Computed values

According to DFT (PBEsol), an adsorbed Nb3 cluster on an α-cristobalite SiO2(101) slab with areal densities of 2.4 nm⁻² for OSi(CH3)3 and 2.4 nm⁻² for OH (lowest form found, unreacted with the surface) (remark: the same calculation in r2SCAN+rVV10 missed its lab check; an atom lies within the surface; may include a change of the surface itself; rests on an intact structure that is metastable against reacting with the surface; a cluster reacted with the surface in this method; the heaped form may be barely stable, or a saddle) has an E_b = [n E_adatom/slab − E_cluster/slab − (n − 1) E_slab]/n of 3.09 eV.